Within TM, the (10-11) facet of Pd2AuSi4 in R-3m (10.0 Å thin film) (remark: doubtful: it includes the strain energy of another functional's geometry) is found to have a specific surface energy of 1.03 J/m2.
Within DFT (PBEsol), the (110) facet of Nb3Rh in Fm-3m (4.5 Å thin film) is found to have a DOS within ~0.2 eV of EF of 0.893 states/eV per atom.
Within DFT (PBEsol), Sr2CaIn2As4 in C2/m is found to have a bulk modulus B of 44 GPa.
The (11-20) facet of ordered Ta1.5Nb0.5CN in P-6m2 (6.0 Å thin film) was studied in DFT (PBEsol), where its DOS within ~0.2 eV of EF equals 0.652 states/eV per atom.
Within HSEsol, AgCuNiSn in R-3m is found to have a DOS within ~0.4 eV of EF of 0.318 states/eV per atom.
Sn3AsTe2 in I4/mmm was studied in DFT-LDA, where its bulk modulus B equals 53 GPa.
A neutral S-on-Te antisite in Cu2STe in I-42d (32-atom cell) was studied in DFT (r2SCAN), where its average outward movement of the atoms coordinating the defect site equals -0.275 Å and its maximum displacement of a host atom from its unrelaxed position equals 0.277 Å.
The neutral V_{P} defect (site 2 of 8) in ordered In0.375Ga0.125Al0.5P in Pm (32-atom supercell, referenced to the pure elements) was studied in hybrid DFT (HSE06) (remark: doubtful: it includes the strain energy of another functional's geometry), where its E_f equals 4.04 eV.
The neutral Zn_{Bi} defect (site 1 of 2) in Sr8ZnBi5 in I-4 (28-atom supercell, referenced to the pure elements) was studied in DFT (r2SCAN), where its E_f equals 3.00 eV.
Within PBEsol+DMFT, Y2CoS2Te2O14 in P-1 is found to have a largest long-lived d-shell local moment in the paramagnetic state of 2.862 μ_B and a largest instantaneous d-shell moment m_inst of 2.888 μ_B.
Within DFT-LDA, the Bi_{Te} defect (site 3 of 7) in ordered W0.75Mo0.25Se0.25Te1.75 in P3m1 (site fraction 1/21) (remark: doubtful) is found to have a cell spin magnetic moment of 0.114 μ_B and a largest atomic spin magnetic moment of 0.017 μ_B.
ordered InGa0.5Al0.5Se3 in C2/c was studied in SevenNet-0+D3(BJ) (machine-learned potential), where its cell volume per atom equals 25.1 Å^3/atom.
The neutral V_{Au} defect (site 3 of 3) in Y2Au4ZnGa3 in P-4m2 (30-atom supercell) was studied in r²SCAN+rVV10+SOC, where its DOS within ~0.4 eV of EF equals 0.477 states/eV per atom.
The (10-10) facet of Zr3Ti3Ge2Si in P-62m (12.1 Å thin film) was studied in HISS (remark: doubtful: it includes the strain energy of another functional's geometry), where its specific surface energy equals 2.40 J/m2.
Within hybrid DFT (HSE06), LiC2HO2 in P-1 is found to have a theoretical lowest direct bandgap of 4.966 eV.
Within HISS, the (100) facet of ordered In0.2Al0.8N in I-4 (14.2 Å thin film) is found to have an ionization energy of 7.01 eV.
Within TPSS, a neutral Ga-on-In antisite (site 1 of 3) in In3Ga4AlP8 in Pm (32-atom cell, from the pure elements) (remark: doubtful: it includes the strain energy of another functional's geometry) is found to have an E_f of -0.58 eV.
The Ge_{In} defect (next to 4 As) in In3Ga4P3As4 in R3m (site fraction 1/9) was studied in DFT (r2SCAN), where its theoretical widest gap in the density of states around EF equals 0.493 eV and its theoretical energy gap between occupied and unoccupied states equals 0.000 eV.
Pd3Ge in Pnma was studied in hybrid DFT (HSE06), where its DOS within ~0.4 eV of EF equals 0.210 states/eV per atom.
The neutral V_{Se} defect (next to 3 Cu and 1 Pd) in PdCu2Se4 in Imma (28-atom supercell, referenced to the pure elements) was studied in r²SCAN+SOC (remark: doubtful: it includes the strain energy of another functional's geometry), where its E_f equals 0.83 eV.
Within DFT (r2SCAN), the Ga_{Sn} defect (site 3 of 4) in Sn4Si4CGe7 in Cm (x_Ga = 12.5%) is found to have an a-axis length of 27.32 Å, a lattice constant b of 3.936 Å, a lattice parameter c of 6.977 Å, an average distance from the impurity site to its closest neighbour of 2.070 Å and a change in cell volume per atom of -1.722 %.
The (001) facet of Sr2Sn in Pnma (10.0 Å thin film) was studied in r²SCAN+D3(BJ), where its specific surface energy equals 0.67 J/m2.
Within r²SCAN+D3(BJ), the neutral V_{Cl} defect (2-fold site) in OsCl4 in Cmmm (30-atom supercell) is found to have an average outward movement of the atoms coordinating the defect site of 0.011 Å and a maximum displacement of a host atom from its unrelaxed position of 0.181 Å.
Within HISS, a (10-11) slab of La3Y2 (slab thickness ca. 9 Å, Miller indices {733} referred to the underlying cubic lattice) is found to have a DOS within ~0.2 eV of EF of 1.204 states/eV per atom.
Within hybrid DFT (HSE06), the (111) facet of L12 TaRh3 (8.9 Å thin film) is found to have a theoretical E_gap of 0.00 eV.
Within DFT (r2SCAN), the Pb_{Sn} defect (site 1 of 4) in Ba2Ga3Sn5 in C222 (site fraction 1/15) is found to have a substitution energy E_sub of 0.09 eV.
The (10-11) surface of Pt4Ag in R-3m (9.5 Å film) was studied in optPBE-vdW, where its DOS within ~0.2 eV of EF equals 1.364 states/eV per atom.
The I_{Te} defect (site 1 of 2) in Sc8Bi3AsTe4 in R-3m (site fraction 1/8) was studied in OFR2, where its DOS within ~0.4 eV of EF equals 0.551 states/eV per atom.
Within DFT (r2SCAN), a (110) film of MgYPdAu (about 12 Å thick, with Ag for the outermost Au) is found to have a theoretical E_gap of 0.00 eV.
Within DFT (r2SCAN), the (010) facet of Ag3SeF2 in Immm (7.7 Å thin film) is found to have a DOS within ~0.2 eV of EF of 0.238 states/eV per atom.
Within DFT-LDA, a neutral C interstitial in ScTi2InC in P4/mmm (30-atom cell, from the pure elements) (remark: doubtful: it includes the strain energy of another functional's geometry) is found to have an E_f of -0.69 eV.
Within DFT (r2SCAN), Au3Al2 in R-3m is found to have an a-axis length of 3.095 Å and a lattice parameter c of 30.73 Å.